Calculated properties

monoclinic TaW3S3Se5 in Cm, neutral Ta(i), 24-atom host supercell, chemical potentials taken from the elemental phases / r²SCAN+rVV10 (remark: doubtful: the cells may differ in a second way, such as a distortion that only some of them made, so their differences needn't come from the stated change) / E_form 1.6 eV
tetragonal Ti2WRu in P4/mmm, neutral v(W), 32-atom host supercell, chemical potentials taken from the elemental phases / r2SCAN / E_form 2.5 eV